formula; space group; case; theory; substitution energy E_sub [eV]
Hf-Ir-Cu compound Hf4Ir3Cu; Pmm2, No. 25; Zn at the Cu position (Zn_Cu), 1 of 4 replaced; PBEsol; 0.0